Simulation summary

At the transition-state theory on RPBE with r2SCAN+rVV10's prefactor level, a single adatom of Ag at a step of type A (square microfacet) on Ir(111) (remark: the same calculation in r2SCAN+rVV10 missed its lab check on barriers) shows a hopping rate per path along the step edge, at its foot, at 25 °C of 2.6e+07 s⁻¹, a hopping rate per path along the step edge, at its foot, at 100 °C of 2.8e+08 s⁻¹, a hopping rate per path along the step edge, at its foot, at 250 °C of 4.1e+09 s⁻¹ and a hopping rate per path along the step edge, at its foot, at 400 °C of 1.8e+10 s⁻¹.

At the transition-state theory on RPBE with r2SCAN+rVV10's prefactor level, a single adatom of Al at a step of type A (square microfacet) on Zn(0001) (remark: the same calculation in r2SCAN+rVV10 missed its lab check on barriers; the adatom is metastable, as it's lower once it enters or rearranges the surface; only a scale, as the barrier is under 3 kT) shows a hopping rate per path along the step edge, at its foot, at 400 °C of 2.8e+11 s⁻¹.

According to transition-state theory on r2SCAN+rVV10 with RPBE's prefactor, Ru adatom at a close-packed Ni(100) step (remark: this method missed its lab check on barriers; the adatom is metastable, as it's lower once it enters or rearranges the surface) has a hopping rate per path along the step edge, at its foot, at 25 °C of 19000 s⁻¹, a hopping rate per path along the step edge, at its foot, at 100 °C of 860000 s⁻¹, a hopping rate per path along the step edge, at its foot, at 250 °C of 6.7e+07 s⁻¹ and a hopping rate per path along the step edge, at its foot, at 400 °C of 7.5e+08 s⁻¹.

At the transition-state theory on r2SCAN+rVV10 level, Nb adatom at a close-packed Mo(110) step (remark: this method missed its lab check on barriers; the slab's magnetism may be an artefact) shows a hopping rate per path along the step edge, at its foot, at 25 °C of 590 s⁻¹, a hopping rate per path along the step edge, at its foot, at 100 °C of 52000 s⁻¹, a hopping rate per path along the step edge, at its foot, at 250 °C of 8.6e+06 s⁻¹ and a hopping rate per path along the step edge, at its foot, at 400 °C of 1.5e+08 s⁻¹.

According to transition-state theory on r2SCAN+rVV10 with PBEsol's prefactor, a lone Zn adatom on stepped Hf(0001) at the B step (triangular microfacet) (remark: this method missed its lab check on barriers; the slab's magnetism may be an artefact) has a hopping rate per path along the step edge, at its foot, at 25 °C of 2600 s⁻¹, a hopping rate per path along the step edge, at its foot, at 100 °C of 160000 s⁻¹, a hopping rate per path along the step edge, at its foot, at 250 °C of 1.7e+07 s⁻¹ and a hopping rate per path along the step edge, at its foot, at 400 °C of 2.3e+08 s⁻¹.